Calculated properties

1. Co₅Ga₆(101) surface (Immm, No. 71), half a plane of Co termination above 2 Ga: r²SCAN displacement of surface cobalt atoms away from the middle of the slab -0.12 Å
2. zavaritskite (BiOF), (100) surface plane, BiOF termination above BiOF: r²SCAN displacement of surface bismuth atoms away from the middle of the slab -0.09 Å, displacement of surface oxygen atoms away from the middle of the slab 0.15 Å, displacement of surface fluorine atoms away from the middle of the slab -0.47 Å
3. scheelite-type LuVO4 (I41/a), (112) surface, ending in O over 2 O: r²SCAN displacement of surface oxygen atoms away from the middle of the slab -0.07 Å
4. beta-Cu2P2O7 (C2/m), (11-1) surface, ending in O over O: r²SCAN displacement of surface oxygen atoms away from the middle of the slab -0.48 Å
5. Mg4Ir7As6 (Im-3m), (100) surface, ending in half a plane of Mg4Ir2 over As: r²SCAN displacement of surface magnesium atoms away from the middle of the slab -0.12 Å, displacement of surface iridium atoms away from the middle of the slab -0.16 Å
6. BeGeN₂(110) surface (I-42d, No. 122), BeGeN₂ termination above BeGeN₂: r²SCAN displacement of surface nitrogen atoms away from the middle of the slab 0.00 Å, displacement of surface beryllium atoms away from the middle of the slab -0.22 Å, displacement of surface germanium atoms away from the middle of the slab -0.18 Å
7. Rb₂S₃(010) surface (Cmc2₁, No. 36), S termination above 2 S: r2SCAN+rVV10 displacement of surface sulfur atoms away from the middle of the slab -0.02 Å
8. Fe4O(PO4)2 (P21/c), (100) surface, ending in Fe over O, O, FeO2, FeO2P, P, O and FeO: r2SCAN+U displacement of surface iron atoms away from the middle of the slab -0.61 Å